We ran r2SCAN meta-GGA on MgTi<sub>2</sub>Ga<sub>2</sub> (space group P4/mbm) and found that its Ti 3d partial density of states at the Fermi level per eV per Ti atom is 0.71, its Ga 4s partial density of states at the Fermi level per eV per Ga atom is 0.006 and its Ga 4p partial density of states at the Fermi level per eV per Ga atom is 0.081.
When MnFeNb<sub>4</sub>O<sub>12</sub> (space group P2<sub>1</sub>) is calculated with r2SCAN+U, the bandgap pressure coefficient α<sub>P</sub> is -34.0 meV/GPa, the theoretical volume deformation potential of the band gap a<sub>V</sub> is 5.13 eV, the volume dependence of the magnetic moment, ∂ln m/∂ln V is 0.06 and the bulk modulus under hydrostatic loading is 151 GPa.